HISS run on a Si dangling bond (backed by two Si and one O) near the interface of SiO2 on Si(001) under 1.5% biaxial compression, 0.7 Å into the Si from interface 2, total charge 0, reaction: Si• + H2 → Si-H + H (remark: one path at one site in one model; the same calculation in HSE06 missed its lab check) finished: total-energy change from separated reactants to separated products = 1.17 eV